DFT results

formula; space group; system; functional; result; measured
Pt; -; neutral lattice vacancy, supercell of 27 atoms; RPBE; DOS near EF (about ±0.4 eV) 1.420 states/eV per atom; -
perovskite RbMnF3; -; Cr on the Mn site, 1 out of 8; PBE+U; calculated E_LUMO − E_HOMO 2.151 eV; -
quartz (SiO2); P3121; (0001) surface, 7.3 Å thick layer; HSE06@PBE; conduction band minimum below the vacuum level 4.3 eV; SiO2 (amorphous): electron affinity = 0.9 eV (298 K)
(001)-oriented orthorhombic ordered Zr0.5Ti0.5O2 surface; P21212; 11.4 Å thick layer; PBE; specific surface energy 2.2 J m-2; -